Calculated properties

formula & space group & system & functional & formation enthalpy [eV] \\
\hline
ZrNb2N3 & P-6m2 & neutral N vacancy (site 2 of 3), 48-atom cell, from the pure elements & r2SCAN+rVV10 & 3.4 \\
InHg2AgS4 & #121 & neutral vacant Hg site, 32-atom supercell, referenced to the pure elements & r2SCAN & 2.5 \\